gas-phase reaction Ni(CO)3(py) → Ni(CO)3 + pyridine, py: pyridine | PBE0-D3(BJ) (remark: this method missed its lab check) | DH_298 (bond dissociation enthalpy) 70.6 kJ/mol | ΔS of reaction at T = 298 K and p = 1 bar 144 J/(mol K)